Relaxed structures from a DFT study of the gas-phase protolysis ReF6 + (CH3)3CNH2 → Re((CH3)3CNH)F5 + HF

They can include metastable forms and fragments. Learned potentials proposed many of the starting structures.

A free molecule (4 C, 5 F, 10 H, 1 N and 1 Re atoms, doublet), relaxed in ωB97X-D3(BJ):
21
pbc="F F F"
Re -1.958 0.45 -1.134
C 0.053 -0.499 1.714
H -0.257 0.39 2.285
H -0.826 -1.134 1.548
H 0.779 -1.063 2.32
C 0.706 -0.091 0.387
C 1.941 0.778 0.648
H 2.689 0.21 1.22
H 2.409 1.095 -0.298
H 1.678 1.674 1.233
C 1.088 -1.318 -0.451
H 1.508 -1.011 -1.421
H 0.219 -1.964 -0.634
H 1.849 -1.904 0.086
N -0.259 0.733 -0.387
H 0.104 1.67 -0.559
F -2.88 1.028 0.346
F -3.661 0.268 -1.941
F -1.825 2.193 -1.768
F -1.308 -0.217 -2.72
F -2.049 -1.285 -0.473

The reactants' complex (4 C, 6 F, 11 H, 1 N and 1 Re atoms, doublet), relaxed in ωB97X-D3(BJ):
23
pbc="F F F"
Re -1.952 0.489 -1.208
F -2.287 0.559 0.644
F -2.625 0.353 -2.945
F -1.862 -1.362 -1.068
F -3.807 0.448 -0.996
F -1.95 2.348 -1.293
F -0.464 0.421 -2.361
C 1.337 -1.089 -0.616
H 2.043 -1.813 -0.181
H 1.871 -0.509 -1.384
H 0.528 -1.647 -1.104
C 0.81 -0.187 0.501
C 0.026 -0.991 1.538
H 0.707 -1.714 2.012
H -0.802 -1.546 1.081
H -0.384 -0.341 2.326
C 1.972 0.555 1.174
H 2.664 -0.168 1.631
H 2.543 1.153 0.444
H 1.611 1.226 1.971
N -0.081 0.881 -0.091
H 0.477 1.434 -0.739
H -0.374 1.499 0.663
